RPBE predicts that a single C adatom on Ti(0001) (remark: not checked against measurements; the adatom is metastable, as it's lower once it enters or rearranges the surface) has a ΔE_ads from the free atom (negative = exothermic) of -7.664 eV.